Computed values

When IrPd3Ge2 in Ibam is calculated with DFT (r2SCAN), the ratio of absorption cross-section to particle volume for a small sphere suspended in water at wavelengths of 400 to 700 nm is 12 μm²/μm³ and the ratio of absorption cross-section to particle volume for a small sphere suspended in water at wavelengths of 700 to 1350 nm is 5.0 μm²/μm³. We ran DFT (r2SCAN) on Y2ScCu4Si4 (yttrium scandium copper silicide) in Immm and found that its ratio of absorption cross-section to particle volume for a small sphere suspended in water at wavelengths of 400 to 700 nm is 13 μm²/μm³ and its ratio of absorption cross-section to particle volume for a small sphere suspended in water at wavelengths of 700 to 1350 nm is 4.8 μm²/μm³. When Mg5ZrIr6 intermetallic in Cmmm is calculated with DFT (r2SCAN), the ratio of absorption cross-section to particle volume for a small sphere suspended in water at wavelengths of 400 to 700 nm is 19 μm²/μm³ and the ratio of absorption cross-section to particle volume for a small sphere suspended in water at wavelengths of 700 to 1350 nm is 7.0 μm²/μm³. When PdGaAl4 intermetallic in I41/amd is calculated with DFT (r2SCAN), the ratio of absorption cross-section to particle volume for a small sphere suspended in water at wavelengths of 400 to 700 nm is 7.4 μm²/μm³ and the ratio of absorption cross-section to particle volume for a small sphere suspended in water at wavelengths of 700 to 1350 nm is 7.6 μm²/μm³. When ordered Ba0.5Sr0.5IrSi in P4mm is calculated with r2SCAN+rVV10, the ratio of absorption cross-section to particle volume for a small sphere suspended in water at wavelengths of 400 to 700 nm is 22 μm²/μm³ and the ratio of absorption cross-section to particle volume for a small sphere suspended in water at wavelengths of 700 to 1350 nm is 7.8 μm²/μm³. When V4AuC2As in P-6m2 is calculated with DFT (r2SCAN), the ratio of absorption cross-section to particle volume for a small sphere suspended in water at wavelengths of 400 to 700 nm is 17 μm²/μm³ and the ratio of absorption cross-section to particle volume for a small sphere suspended in water at wavelengths of 700 to 1350 nm is 4.2 μm²/μm³. When Ta10W intermetallic in C2/m is calculated with DFT (r2SCAN), the ratio of absorption cross-section to particle volume for a small sphere suspended in water at wavelengths of 400 to 700 nm is 17 μm²/μm³ and the ratio of absorption cross-section to particle volume for a small sphere suspended in water at wavelengths of 700 to 1350 nm is 4.6 μm²/μm³. When MgPdAuGa in Pmmm is calculated with DFT (r2SCAN), the ratio of absorption cross-section to particle volume for a small sphere suspended in water at wavelengths of 400 to 700 nm is 24 μm²/μm³ and the ratio of absorption cross-section to particle volume for a small sphere suspended in water at wavelengths of 700 to 1350 nm is 3.4 μm²/μm³. We ran DFT (r2SCAN) on Sr6MgZn5 intermetallic in Cmmm and found that its ratio of absorption cross-section to particle volume for a small sphere suspended in water at wavelengths of 400 to 700 nm is 37 μm²/μm³ and its ratio of absorption cross-section to particle volume for a small sphere suspended in water at wavelengths of 700 to 1350 nm is 7.9 μm²/μm³. When Ti2FeNi intermetallic in Fm-3m is calculated with DFT (r2SCAN), the ratio of absorption cross-section to particle volume for a small sphere suspended in water at wavelengths of 400 to 700 nm is 11 μm²/μm³ and the ratio of absorption cross-section to particle volume for a small sphere suspended in water at wavelengths of 700 to 1350 nm is 5.7 μm²/μm³. We ran DFT (r2SCAN) on CrZn7 intermetallic in Fm-3m and found that its ratio of absorption cross-section to particle volume for a small sphere suspended in water at wavelengths of 400 to 700 nm is 9.5 μm²/μm³ and its ratio of absorption cross-section to particle volume for a small sphere suspended in water at wavelengths of 700 to 1350 nm is 2.4 μm²/μm³. We ran DFT (r2SCAN) on LaAgZn intermetallic in C2/m and found that its ratio of absorption cross-section to particle volume for a small sphere suspended in water at wavelengths of 400 to 700 nm is 28 μm²/μm³ and its ratio of absorption cross-section to particle volume for a small sphere suspended in water at wavelengths of 700 to 1350 nm is 4.6 μm²/μm³. We ran r2SCAN+rVV10 on ScP2S6 in R3 and found that its ratio of absorption cross-section to particle volume for a small sphere suspended in water at wavelengths of 400 to 700 nm is 2.3 μm²/μm³ and its ratio of absorption cross-section to particle volume for a small sphere suspended in water at wavelengths of 700 to 1350 nm is 6.7 μm²/μm³. When Ba5ZnIn4 intermetallic in P4/mmm is calculated with DFT (r2SCAN), the ratio of absorption cross-section to particle volume for a small sphere suspended in water at wavelengths of 400 to 700 nm is 37 μm²/μm³ and the ratio of absorption cross-section to particle volume for a small sphere suspended in water at wavelengths of 700 to 1350 nm is 6.8 μm²/μm³. We ran DFT (r2SCAN) on Sc6RuIn5 intermetallic in Cmmm and found that its ratio of absorption cross-section to particle volume for a small sphere suspended in water at wavelengths of 400 to 700 nm is 14 μm²/μm³ and its ratio of absorption cross-section to particle volume for a small sphere suspended in water at wavelengths of 700 to 1350 nm is 4.2 μm²/μm³. We ran DFT (r2SCAN) on Ni2Cu3Au4 intermetallic in C2/m and found that its ratio of absorption cross-section to particle volume for a small sphere suspended in water at wavelengths of 400 to 700 nm is 20 μm²/μm³ and its ratio of absorption cross-section to particle volume for a small sphere suspended in water at wavelengths of 700 to 1350 nm is 4.7 μm²/μm³. We ran DFT (r2SCAN) on Ca4Ga2Sn5 in P2/m and found that its ratio of absorption cross-section to particle volume for a small sphere suspended in water at wavelengths of 400 to 700 nm is 17 μm²/μm³ and its ratio of absorption cross-section to particle volume for a small sphere suspended in water at wavelengths of 700 to 1350 nm is 3.2 μm²/μm³. We ran DFT (r2SCAN) on CaYPd5P2 in P4/mmm and found that its ratio of absorption cross-section to particle volume for a small sphere suspended in water at wavelengths of 400 to 700 nm is 19 μm²/μm³ and its ratio of absorption cross-section to particle volume for a small sphere suspended in water at wavelengths of 700 to 1350 nm is 4.1 μm²/μm³. When Au2Ga2Bi intermetallic in I4/mmm is calculated with DFT (r2SCAN), the ratio of absorption cross-section to particle volume for a small sphere suspended in water at wavelengths of 400 to 700 nm is 9.6 μm²/μm³ and the ratio of absorption cross-section to particle volume for a small sphere suspended in water at wavelengths of 700 to 1350 nm is 2.6 μm²/μm³. We ran DFT (r2SCAN) on AuSn2 intermetallic in Pnnm and found that its ratio of absorption cross-section to particle volume for a small sphere suspended in water at wavelengths of 400 to 700 nm is 8.9 μm²/μm³ and its ratio of absorption cross-section to particle volume for a small sphere suspended in water at wavelengths of 700 to 1350 nm is 3.4 μm²/μm³. When Sc6Ge5 (scandium germanide) in Ibam is calculated with DFT (r2SCAN), the ratio of absorption cross-section to particle volume for a small sphere suspended in water at wavelengths of 400 to 700 nm is 15 μm²/μm³ and the ratio of absorption cross-section to particle volume for a small sphere suspended in water at wavelengths of 700 to 1350 nm is 4.9 μm²/μm³. When IrCuIn2 intermetallic in Amm2 is calculated with DFT (r2SCAN), the ratio of absorption cross-section to particle volume for a small sphere suspended in water at wavelengths of 400 to 700 nm is 17 μm²/μm³ and the ratio of absorption cross-section to particle volume for a small sphere suspended in water at wavelengths of 700 to 1350 nm is 3.9 μm²/μm³. When CuSn4S8 (copper tin sulfide) in F-43m is calculated with DFT (r2SCAN), the ratio of absorption cross-section to particle volume for a small sphere suspended in water at wavelengths of 400 to 700 nm is 5.4 μm²/μm³ and the ratio of absorption cross-section to particle volume for a small sphere suspended in water at wavelengths of 700 to 1350 nm is 2.0 μm²/μm³. When In2GaBi in P21/m is calculated with r2SCAN+rVV10, the ratio of absorption cross-section to particle volume for a small sphere suspended in water at wavelengths of 400 to 700 nm is 5.9 μm²/μm³ and the ratio of absorption cross-section to particle volume for a small sphere suspended in water at wavelengths of 700 to 1350 nm is 1.5 μm²/μm³.